compound; system; method; result
gaseous H2CN⁺; singlet, rearranged, cation of: methaniminyl radical; ωB97X-D3(BJ); Hirshfeld charge on the N atom 0.08 e
gaseous H2NO; name: aminoxyl radical; ωB97X-D3(BJ); "Hirshfeld charge on the N atom -0.07 e; Hirshfeld charge on the O atom -0.23 e; Hirshfeld charge on each H atom 0.15 e; Hirshfeld spin population on the N atom 0.38; Hirshfeld spin population on the O atom 0.58; Hirshfeld spin population on each H atom 0.02"
gaseous NF2Br⁻; doublet, in loosely held pieces, anion of: bromodifluoroamine; ωB97X-D3(BJ); "Hirshfeld charge on the N atom 0.03 e; Hirshfeld charge on each F atom -0.07 e; Hirshfeld charge on the Br atom -0.88 e; Hirshfeld spin population on the N atom 0.74; Hirshfeld spin population on each F atom 0.10; Hirshfeld spin population on the Br atom 0.06"
gaseous NCO⁺; triplet, cation of: the neutral radical of the isocyanato ligand; ωB97X-D3(BJ); "Hirshfeld charge on the N atom 0.31 e; Hirshfeld charge on the C atom 0.52 e; Hirshfeld charge on the O atom 0.17 e; Hirshfeld spin population on the N atom 1.52; Hirshfeld spin population on the C atom 0.10; Hirshfeld spin population on the O atom 0.38"
gaseous NFBr⁺; singlet, cation of: bromofluoronitrogen; ωB97X-D3(BJ); "Hirshfeld charge on the N atom 0.22 e; Hirshfeld charge on the F atom 0.17 e; Hirshfeld charge on the Br atom 0.61 e"
gaseous NCl2Br⁻; doublet, much stretched, anion of: bromodichloroamine; ωB97X-D3(BJ); "Hirshfeld charge on the N atom -0.14 e; Hirshfeld charge on each Cl atom -0.09 e; Hirshfeld charge on the Br atom -0.69 e; Hirshfeld spin population on the N atom 0.60; Hirshfeld spin population on each Cl atom 0.08; Hirshfeld spin population on the Br atom 0.25"
gaseous dmamp⁺; singlet, rearranged, cation of: 1-dimethylamino-2-methyl-2-propoxyl radical; ωB97X-D3(BJ); "Hirshfeld charge on the N atom 0.04 e; Hirshfeld charge on the O atom -0.22 e"
gaseous NH2Cl; name: chloroamine; ωB97X-D3(BJ); "Hirshfeld charge on the N atom -0.22 e; Hirshfeld charge on each H atom 0.13 e; Hirshfeld charge on the Cl atom -0.04 e"
gaseous NClBr2; name: dibromochloroamine; ωB97X-D3(BJ); "Hirshfeld charge on the N atom -0.11 e; Hirshfeld charge on the Cl atom 0.02 e; Hirshfeld charge on each Br atom 0.05 e"
gaseous NH2Cl⁺; doublet, cation of: chloroamine; ωB97X-D3(BJ); "Hirshfeld charge on the N atom 0.08 e; Hirshfeld charge on each H atom 0.24 e; Hirshfeld charge on the Cl atom 0.44 e; Hirshfeld spin population on the N atom 0.55; Hirshfeld spin population on each H atom 0.02; Hirshfeld spin population on the Cl atom 0.41"